bare C54-TiSi2(001), Cl atom (bonded to Ti of the surface) of reacted SiMe2Cl2 (split into C2H6ClSi (on Si and Ti) and Cl (on Ti)), coverage 0.64 per nm² by PBEsol ΔSCF on r²SCAN+rVV10 geometries (remark: not checked against measurements; the thin slab distorts; the surface is metastable, as it has a lower form; other products may be lower) -> core-level Cl 2p3/2 binding-energy shift (relative to Cl bonded to Si in gaseous SiMe2Cl2, after adding the adsorbate-free surface's work function) -3.77 eV